According to DFT (LDA), Li2TaNbO6 (R3) (remark: doubtful: it includes the strain energy of another functional's geometry) has a formation energy per atom of -2.96 eV/atom.